{"formula": "interstitial H atom in the vicinity of the a-HfO2/a-In2O3 interface", "case": "0.5 Å into the amorphous HfO2 from interface 2, bonded to 1 O at charge +1, bonded to 2 In at charge -1", "xc": "TASK", "remark": "one site in one model; one charge is only metastable; its depth differs with its charge; the same calculation in HSE06 missed its lab check", "+1/0 trap level above the valence band edge of amorphous In2O3 [eV]": 4.99, "+1/-1 trap level above the valence band edge of amorphous In2O3 [eV]": 2.89}